gas-phase ion-pair formation e⁻ + Pt(acac)2 → Pt(acac)⁺ + acac⁻ + e⁻, acac: acetylacetonato / r2SCAN-D4//ωB97X-D3(BJ) (remark: not checked against measurements) / thermochemical threshold energy at 0 K: 9.15 eV
gas-phase DEA channel WCl5(OH) + e⁻ → WCl5 + OH⁻ / PBE0-D3(BJ)//ωB97X-D3(BJ) (remark: not checked against measurements) / thermochemical threshold energy at 0 K: 1.25 eV
ion-pair production in the gas phase (e + PtO(OH)2 → PtO(OH)⁺ + OH⁻ + e) / B2GP-PLYP-D3(BJ)//ωB97X-D3(BJ) (remark: not checked against measurements) / thermochemical threshold energy at 0 K: 9.96 eV
gas-phase dissociative ionization e⁻ + SnH3(NHtBu) → SnH3 + NHtBu⁺ (rearranged) + 2 e⁻ / PBE0-D3(BJ)//ωB97X-D3(BJ) (remark: not checked against measurements) / thermochemical threshold energy at 0 K: 7.69 eV
gas-phase dissociative electron attachment e⁻ + Al(NEtMe)3 → Al(NEtMe)2 + NEtMe⁻ / ωB97M-V//ωB97X-D3(BJ) (remark: not checked against measurements) / thermochemical threshold energy at 0 K: 3.47 eV
the gas-phase dissociative ionization e⁻ + FeCpCl(CO)2 → FeCl(CO)2⁺ + Cp + 2 e⁻ / r2SCAN-D4//ωB97X-D3(BJ) (remark: not checked against measurements) / thermochemical threshold energy at 0 K: 11.33 eV
gas-phase dissociative electron attachment e⁻ + n-C3F7 → CF3CF2CF⁻ + F, parent molecule: heptafluoropropyl radical / B2GP-PLYP-D3(BJ)//ωB97X-D3(BJ) (remark: not checked against measurements) / thermochemical threshold energy at 0 K: 2.75 eV
gas-phase EI fragmentation MoBr4 + e⁻ → [MoBr3]⁺ + Br + 2e⁻ / r2SCAN-D4//ωB97X-D3(BJ) (remark: not checked against measurements) / thermochemical threshold energy at 0 K: 11.56 eV
PCl3 + O⁻ channel of DEA to gaseous POCl3 / B2GP-PLYP-D3(BJ)//ωB97X-D3(BJ) (remark: not checked against measurements) / thermochemical threshold energy at 0 K: 3.82 eV
gas-phase dissociative electron attachment e⁻ + SiCl(NMe2)3 → SiCl(NMe2)2⁻ + NMe2 / PBE0-D3(BJ)//ωB97X-D3(BJ) (remark: not checked against measurements) / thermochemical threshold energy at 0 K: 2.49 eV
gas-phase dissociative ionization e⁻ + Nb(OMe)2 → Nb(OMe) + OCH3⁺ (rearranged) + 2 e⁻ / ωB97M-V//ωB97X-D3(BJ) (remark: not checked against measurements) / thermochemical threshold energy at 0 K: 12.30 eV
gas-phase dissociative electron attachment e⁻ + SiF3(OSiMe3) → SiF3 + OSiMe3⁻ / ωB97M-V//ωB97X-D3(BJ) (remark: not checked against measurements) / thermochemical threshold energy at 0 K: 3.41 eV
dissociative electron ionisation of an isolated RuF2(CO)2 molecule into RuF2(CO)⁺, neutral CO and 2 outgoing electrons / PBE0-D3(BJ)//ωB97X-D3(BJ) (remark: not checked against measurements; a ground state's spin is unsure) / thermochemical threshold energy at 0 K: 10.74 eV
gas-phase dissociative ionization e⁻ + MoCl4(OEt) → MoCl3(OEt)⁺ + Cl + 2 e⁻ / B2GP-PLYP-D3(BJ)//ωB97X-D3(BJ) (remark: not checked against measurements) / thermochemical threshold energy at 0 K: 10.28 eV
gas-phase dissociative ionization e⁻ + Rh(EtCp)(cod) → Rh(EtCp)⁺ + cod + 2 e⁻, cod: 1,5-cyclooctadiene / PBE0-D3(BJ)//ωB97X-D3(BJ) (remark: not checked against measurements) / thermochemical threshold energy at 0 K: 9.94 eV
the gas-phase dissociative electron attachment e⁻ + TaOF → TaF + O⁻ / B2GP-PLYP-D3(BJ)//ωB97X-D3(BJ) (remark: not checked against measurements; spin-contaminated) / thermochemical threshold energy at 0 K: 6.64 eV
the gas-phase dissociative ionization e⁻ + Ru(cod) → Ru + cod⁺ + 2 e⁻, cod: 1,5-cyclooctadiene / r2SCAN-D4//ωB97X-D3(BJ) (remark: not checked against measurements; an atom's spin-orbit lowering may be too small) / thermochemical threshold energy at 0 K: 11.54 eV
gas-phase electron-impact dissociative ionization BI2 + e⁻ → I⁺ + BI + 2e⁻ / CCSD(T)//ωB97X-D3(BJ) (remark: not checked against measurements) / thermochemical threshold energy at 0 K: 12.23 eV
ion-pair production in the gas phase (e + CoF(CO) → CO⁺ + CoF⁻ + e) / ωB97M-V//ωB97X-D3(BJ) (remark: not checked against measurements) / thermochemical threshold energy at 0 K: 14.46 eV
gas-phase EI fragmentation IrO2Br2 + e⁻ → [IrOBr2]⁺ + O + 2e⁻ / CCSD(T)//ωB97X-D3(BJ) (remark: not checked against measurements; some of this molecule's thresholds have a large triples correction) / thermochemical threshold energy at 0 K: 12.49 eV
gas-phase dissociative electron attachment e⁻ + InCl(NMe2)2 → In(NMe2)2⁻ + Cl / B2GP-PLYP-D3(BJ)//ωB97X-D3(BJ) (remark: not checked against measurements) / thermochemical threshold energy at 0 K: 1.98 eV
gas-phase dissociative electron attachment e⁻ + InMe(PH3) → InMe⁻ + PH3 / ωB97M-V//ωB97X-D3(BJ) (remark: not checked against measurements) / thermochemical threshold energy at 0 K: 0.02 eV
gas-phase dissociative electron attachment e⁻ + Me2SO → CH3SO + CH3⁻, parent molecule: dimethyl sulfoxide / B2GP-PLYP-D3(BJ)//ωB97X-D3(BJ) (remark: not checked against measurements) / thermochemical threshold energy at 0 K: 2.20 eV
dissociative electron attachment to gas-phase MoSF2 yielding MoSF⁻ + F / CCSD(T)//ωB97X-D3(BJ) (remark: not checked against measurements; some of this molecule's thresholds have a large triples correction; a ground state's spin is unsure) / thermochemical threshold energy at 0 K: 3.67 eV
gas-phase dissociative electron attachment e⁻ + Mo(NtBu)Br2 → Mo(NtBu)Br + Br⁻ / PBE0-D3(BJ)//ωB97X-D3(BJ) (remark: not checked against measurements) / thermochemical threshold energy at 0 K: 0.37 eV
the gas-phase dissociative electron attachment e⁻ + NiCp(allyl) → NiCp⁻ + allyl / ωB97M-V//ωB97X-D3(BJ) (remark: not checked against measurements; a ground state's spin is unsure) / thermochemical threshold energy at 0 K: 2.21 eV
gas-phase dissociative ionization e⁻ + SnMe2Br2 → SnMeBr2⁺ + CH3 + 2 e⁻ / CCSD(T)//ωB97X-D3(BJ) (remark: not checked against measurements) / thermochemical threshold energy at 0 K: 10.46 eV
gas-phase dissociative ionization e⁻ + GaHMeCl → GaMeCl⁺ + H + 2 e⁻ / ωB97M-V//ωB97X-D3(BJ) (remark: not checked against measurements) / thermochemical threshold energy at 0 K: 10.27 eV
gas-phase dissociative ionization e⁻ + AsH2(iPr) → AsH(iPr) + H⁺ + 2 e⁻ / PBE0-D3(BJ)//ωB97X-D3(BJ) (remark: not checked against measurements) / thermochemical threshold energy at 0 K: 16.63 eV
gas-phase dissociative ionization e⁻ + MoCp(NH2) → Mo(NH2)⁺ + Cp + 2 e⁻ / PBE0-D3(BJ)//ωB97X-D3(BJ) (remark: not checked against measurements) / thermochemical threshold energy at 0 K: 10.51 eV
SiF(OH) + O⁻ channel of DEA to gaseous SiOF(OH) / B2GP-PLYP-D3(BJ)//ωB97X-D3(BJ) (remark: not checked against measurements) / thermochemical threshold energy at 0 K: 4.10 eV
the gas-phase dissociative ionization e⁻ + WO2S → WO2⁺ + S + 2 e⁻ / B2GP-PLYP-D3(BJ)//ωB97X-D3(BJ) (remark: not checked against measurements) / thermochemical threshold energy at 0 K: 13.24 eV